DFT results

With vdW-DF-cx, we obtain for trigonal Pb$_7$GaSn [P312, #149] (remark: doubtful: it includes the strain energy of another functional's geometry) a ΔH$_{mix}$ relative to Pb$_7$Sn$_2$ (P-31m) and Pb$_7$Ga$_2$ (P-31m) of -9.073 meV atom⁻¹.